First-principles data

Formula, Case, Functional, Remark, Result
"Si0.5Ge0.5(100), with OH on each dimer's Si and H on its Ge, on alternate sides of the row", "reaction Ge-H* + BuSH → Ge-SBu* + H2 (BuSH = butanethiol), 1.22 nm² cell", rev-vdW-DF2//r2SCAN+rVV10, not checked against measurements; one random arrangement of the alloy, reaction energy (from the separated reactants to the adsorbed products) -0.91 eV; reaction energy (from the separated reactants to the separated products) -0.85 eV; desorption energy of the gaseous product 0.06 eV
reaction CH3CH2OH* + O* → CH3CH2O* + OH* on the Mo(110) surface, -, r2SCAN+rVV10//rev-vdW-DF2, not checked against measurements, reaction energy (each species adsorbed separately) -0.55 eV
Mo(NH)Br3* + H* → Mo(NH)Br2* + HBr* on the Mo/N-terminated β-Mo2N(001) surface, -, r2SCAN+rVV10//rev-vdW-DF2, this method puts whole depositions too far uphill; the program warned about an electronic state, reaction energy (each species adsorbed separately) 2.19 eV
amorphous SiO2 film surface with an areal OH density of 4.1/nm², "reaction [C4H7O2]* + Ru(tmm)(CO)3 → [C4H7O2]Ru(tmm)(CO)2* + CO (Ru(tmm)(CO)3 = tricarbonyl(trimethylenemethane)ruthenium) at a full inhibitor layer of butanoic acid (bound by nPrCOOH + OH* → C4H7O2* + H2O; 3.4 per nm²), less one molecule per cell,, slab cell with a surface area of 1.45 nm²", r2SCAN+rVV10, not checked against measurements; one patch of a glass that a learned potential made; the slab has a lower form, reaction energy (from the separated reactants to the adsorbed products) 0.70 eV